reaction Ir(MeCp)(cod)* → Ir(MeCp)* + cod* on Ir(211) precovered with 7.7 O per nm², 1.82 nm² cell, cod: 1,5-cyclooctadiene by rev-vdW-DF2 (remark: DFT didn't follow the whole path) → length of the breaking Ir-C bond in the transition state 2.28 Å, absolute value of the transition-state imaginary frequency, frozen slab 39 cm-1, total net Bader charge of the adsorbed species in the TS geometry 1.40 e, zero-point vibrational energy correction to the forward reaction barrier 0.01 eV